Calculated properties

Crystal; Symmetry; Method; Mean atomic volume [Å³/atom]
C4NiTi6; No. 63; r2SCAN meta-GGA; 11.6